Crystal; Symmetry; Case; Theory; Remark; Result
strontium orthoarsenate; R-3m, #166; -; r2SCAN meta-GGA; -; calculated bandgap 5.03 eV
hafnium silicon selenide; P4/nmm, #129; -; r²SCAN+rVV10; -; compression modulus 110 GPa
Mn2FeRh3Sb2; P-4m2, #115; -; r2SCAN meta-GGA; -; magnetization M 1.38 Bohr magnetons per atom
barium aluminum tantalate; Fm-3m, #225; -; r2SCAN meta-GGA; -; electronic dielectric permittivity ε_el (r2SCAN meta-GGA) 4.31
Zn19Hf20N40; Cm; (021) surface; r2SCAN meta-GGA; -; E_surf 1.49 J/m²
Co2Ni2Pt5; I4/mmm; -; r2SCAN meta-GGA; -; "highest magnetic moment on any atom 2.23 μB; magnetization 0.75 T; absolute value of the spin polarization at E_F 62 %; lowest energy among non-FM spin configurations, referenced to FM 7 meV per magnetic atom"
manganese silicon nitride; Pna2_1, #33; neutral nitrogen-site vacancy (VN); r²SCAN with the RPA's correction; -; nitrogen vacancy energy E_vac with the random-phase approximation (RPA) correction 4.44 eV
FeGa4; P4/mmm; -; r2SCAN meta-GGA; -; "calculated density 6.37 g/cm^3; energy above the convex hull of competing phases 124 meV per atom; E_coh 3.16 eV per atom; density of states at the Fermi energy 0.34 per eV per atom"
CoFeN; P4mm; (100) surface; r2SCAN meta-GGA; -; workfunction 3.63 eV
Sr2CdS2F2; P4_2/nmc, #137; -; r2SCAN meta-GGA; -; "calculated density 4.49 g/cm^3; energy above the convex hull of competing phases 21 meV per atom; E_coh 4.49 eV per atom"
Y3Cu5; Cmcm, #63; -; r²SCAN, harmonic; -; "min. optical phonon freq. at Γ (DFT-r2SCAN, neg. if imag.) 26 1/cm; highest optical phonon frequency at the Gamma point calculated with r2SCAN without LO/TO splitting 224 1/cm; r2SCAN minimum phonon frequency ω_min over cell-doubling modes (< 0 if imaginary) 12 1/cm; phonon ω_min (r2SCAN, negative if imaginary, else 0) 0 1/cm; highest phonon frequency calculated with r2SCAN 229 1/cm; ⟨ω_ph⟩ (r2SCAN) 131 1/cm"
Tl2Zn3Se4; Ibam, #72; -; r2SCAN meta-GGA; -; compression modulus 33 GPa
Sc6Zr3Ti7N16; R-3m; no spin; r2SCAN meta-GGA; -; calculated bandgap 0.00 eV
InSi18As6; P-31m; -; r2SCAN meta-GGA; -; "α_V/3 at room temperature (r2SCAN, full QHA) 13.8 ×10⁻⁶ K⁻¹; fraction of the positive contribution to thermal expansion canceled by modes with negative Grüneisen parameters at room temperature (r2SCAN) 5 %; lowest linear thermal expansion coefficient in any direction at room temperature (r2SCAN) 3.3 ×10⁻⁶ K⁻¹; r2SCAN linear thermal expansion coefficient (LTEC) along the direction of maximum expansion at room temperature 27.7 ×10⁻⁶ K⁻¹"
Ca2Ni3; R-3m, #166; -; r2SCAN meta-GGA; the magnetic order is undecided; "highest magnetic moment on any atom 0.34 μB; magnetization 0.05 T; absolute value of the spin polarization at E_F 27 %; lowest energy among non-FM spin configurations, referenced to FM 0.0 meV per magnetic atom"
CuMg2InTe4; I-42m, #121; -; r2SCAN meta-GGA; -; volume per atom 32.1 A^3/atom
Co3Ni2Pd; C2/m; (001) surface; r2SCAN meta-GGA; -; workfunction 4.71 eV
Li2NiGe; F-43m, #216; -; r²SCAN+rVV10; -; formation enthalpy -0.34 eV per atom
CaPtGa2; Cmcm; -; r2SCAN meta-GGA; -; volume per atom 19.1 A^3/atom
LaPd3O4; Pm-3n; -; r2SCAN meta-GGA; -; magnetization M 0.00 Bohr magnetons per atom
Ti5Ru6Sb3; R3m, #160; -; r2SCAN meta-GGA; -; compression modulus 189 GPa
Sr2YBiO6; P21/c; -; r²SCAN+rVV10; -; compression modulus 134 GPa
FeIn2CrO6; Ibca, #73; -; HSE06 (on a learned potential's structures, which DFT didn't relax again where its forces were small, with any size correction from that potential's own relaxations, and in HSE06's lattice); -; HSE06 diffusion barrier for interstitial copper along the most favourable path 0.59 eV
PtGaAl; R-3m, #166; -; r2SCAN meta-GGA; -; formation enthalpy -0.81 eV per atom
TlBa6Bi5Cl30; P-1; -; HSEsol; -; calculated bandgap 3.20 eV
Zr2Be2Cl; P6_3/mmc, #194; -; r2SCAN meta-GGA; -; magnetization M 0.00 Bohr magnetons per atom
VW4Ge2Si; I4/mcm; (211) surface; DFT (PBEsol); -; E_surf 2.40 J/m²
Sr2GeSi7O18; P1, #1; -; r2SCAN meta-GGA; -; formation enthalpy -2.93 eV per atom
CsYTiNbO6F (0 0 1) surface; P2_1, #4; -; r2SCAN meta-GGA; -; "ionisation energy I at the semilocal level 4.47 eV; semi-local DFT electron affinity (EA) 0.81 eV"
BaNi2P4; Immm; (011) surface, no spin; r2SCAN meta-GGA; -; workfunction 2.84 eV
Ni3(Se2O7)(SeO4)2; Cmcm, #63; -; r²SCAN+U+rVV10; -; compression modulus 64 GPa
Pt2BP7F24 (21-31) surface; R3m, #160; -; r²SCAN+rVV10; -; E_surf 0.11 J/m²